First-principles data

formula	system	method	remark	electric quadrupole coupling constant C_Q of the O-17 nucleus [MHz]	electric-field-gradient (EFG) asymmetry η
amorphous InGaZnO4 (cooled at 3 K/ps)	O atom (bonded to 1 In, 1 Ga and 1 Zn; 3.52 Å from the defect) at interstitial H (charge -1; as a hydroxyl; nearest metals In at 2.5 Å, Zn at 2.6 Å, In at 2.6 Å, Ga at 2.8 Å and Zn at 2.8 Å)	r2SCAN	such values missed their lab check; a learned potential made the glass; it may ionize in a larger cell; metals trap two of the electrons, and in HSE06 such forms are almost never as stable as charge +1	-2.33	0.89